Al₃P₂Sb [P3m1, no. 156] (uniaxial strain ∥ [11-20]: -2.4%) was studied in DFT-PBEsol (remark: without LO-TO splitting), where its top zone-centre optical mode equals 429 cm-1.
Within PET-OMAD-S (machine-learned potential), SrPtSi3 [I4mm] (remark: without LO-TO splitting) is found to have a top zone-centre optical mode of 378 cm-1.
Within MS1, Al3NPSb [P3m1] is found to have an E_form of -0.32 eV atom⁻¹.
MnAlTe [F-43m, no. 216] was studied in DFT (r2SCAN) (remark: not the ground state; without LO-TO splitting), where its top zone-centre optical mode equals 63 cm-1.
Co₃IrGeSi₃ [R3, no. 146] was studied in PET-OMat-S (machine-learned potential), where its volume per atom equals 12.0 Å3/atom.
Within DFT-PBEsol, MgCo₃Mn₆O₁₆ [P3m1, no. 156] (remark: not the ground state) is found to have an aggregate shear-wave velocity VS of 3.656 km/s and a Debye temperature from elastic constants of 568.0 K.
Within hybrid DFT (HSE06), double perovskite NaLa₂TaO₆ (uniaxial strain ∥ [100]: +1%) is found to have a theoretical band-gap energy of 5.70 eV.
Within r2SCAN+rVV10, NiCoS₂ [P-4m2, no. 115] is found to have a density of states within about 0.4 eV of the Fermi energy of 0.669 states/eV per atom and a largest atomic spin magnetic moment of 1.861 μ_B.
Within mBJ, InN [F-43m] (-4.5% biaxial strain in the (110) plane) is found to have a theoretical band-gap energy of 0.56 eV. Measurements on unstrained InN (zincblende, F-43m) find a band gap of 0.61 eV (direct).
Si₃C₂ [Cm, no. 8] ((001)-plane biaxial strain: +1.6%) was studied in DFT (r2SCAN), where its theoretical band-gap energy equals 0.00 eV.
Within BEEF-vdW, Sc₃VO₄Cl₄ [Fmm2, no. 42] is found to have a largest atomic spin magnetic moment of 1.838 μ_B.
KAuSe₂ [P4/mbm, no. 127] ((100)-plane biaxial strain: -3%, cell clamped out of plane) was studied in PET-MAD-S 1.6 (machine-learned potential), where its strain energy per atom equals 12.21 meV/atom and its mean in-plane stress (negative in compression) equals -2.461 GPa.
Hf₄CuZnN₂ [P-6m2, no. 187] was studied in HISS+SOC, where its theoretical band-gap energy equals 0.00 eV.
Ti₂N₂O [I4/mmm, no. 139] was studied in DFT (r2SCAN), where its εs equals 28.7.
Within SG4, CsMgZn₃Bi₃ [Pmm2, no. 25] is found to have a volume per atom of 29.4 Å3/atom.
Au₂HfCl₂Br₄ [C2/m, no. 12] was studied in DFT (r2SCAN), where its effective mass of electrons equals 0.43 m₀.
La₃NAs₂ [Immm, no. 71] was studied in hybrid DFT (HSE06), where its lowest zone-center optical phonon frequency (negative if imaginary) equals -170.1 cm-1.
Within r2SCAN+SOC, MoZn₃ [P4/mmm, no. 123] is found to have a theoretical band-gap energy of 0.00 eV.
Within hybrid DFT (HSE06), Hf2GaN [P63/mmc] (+1.5% uniaxial strain along [1-100], other dimensions held) (remark: doubtful) is found to have a density of states within about 0.2 eV of the Fermi energy of 0.267 states/eV per atom.
Within rev-vdW-DF2, NbPtPd4 [P2/m] is found to have a density of states within about 0.4 eV of the Fermi energy of 0.724 states/eV per atom.
Within hybrid DFT (HSE06), ordered Sn₀.₂₅Ge₀.₇₅O [P1, no. 1] is found to have a theoretical Eg (direct) of 2.808 eV.
Within PBEsol+DMFT, Ta₆NiPt₃ [Amm2, no. 38] is found to have a maximum PM-phase persistent d-shell moment of 0.068 μ_B, a largest instantaneous d-electron local moment of 1.033 μ_B and a quasiparticle mass enhancement factor m*/mb of 1.042.
Within DFT-PBEsol, ZrIrCuAl [F-43m, no. 216] is found to have a density of states within about 0.2 eV of the Fermi energy of 0.703 states/eV per atom, a mean carrier speed at the Fermi energy of 3.465 10⁵ m/s, a Hill shear modulus of 34.32 GPa, an isotropic Young's modulus in the Voigt–Reuss–Hill (VRH) scheme of 96.81 GPa, an elastic stiffness constant C11 of 210.8 GPa and an elastic stiffness constant C12 of 165.2 GPa.
Zr₃Ru₃Ir₃AlIn₂ [Imm2, no. 44] was studied in DFT (r2SCAN), where its E_form equals -0.77 eV atom⁻¹.
Within hybrid DFT (HSE06), Sc₂RuMg₂ [I4/mmm, no. 139] is found to have a density of states within about 0.2 eV of the Fermi energy of 0.369 states/eV per atom.
IrZn₂ [Fm-3m, no. 225] was studied in revTPSS, where its theoretical band-gap energy equals 0.00 eV. When IrZn2 (phase not stated) is measured, the band gap is 0 eV (a metal, no gap).
Mo5RhAl2 [P-4m2] was studied in DFT (r2SCAN), where its density equals 8.812 g/cm3, its average nearest-neighbour interatomic distance equals 2.522 angstrom, its cell parameter a equals 4.903 angstrom, its lattice parameter c equals 4.990 angstrom and its average of the 14 shortest interatomic distances from the Rh site equals 2.865 angstrom.
Within DFT-PBEsol, Ba₂RhVO₆ [Fm-3m, no. 225] is found to have an E_form of -2.32 eV atom⁻¹.
Within DFT (r2SCAN), Sc₂YAlO₆ [R-3, no. 148] is found to have a theoretical band-gap energy of 4.89 eV.
Al3As2Sb [Imm2] was studied in DFT-PBEsol, where its lowest zone-center optical phonon frequency (negative if imaginary) equals 71.28 cm-1.
Within r2SCAN+SOC, BaAg₂Si₂ [I4/mmm, no. 139] is found to have a volume per atom of 21.8 Å3/atom.
CoIn4 [Pm-3m] was studied in HSEsol, where its theoretical band-gap energy equals 0.00 eV.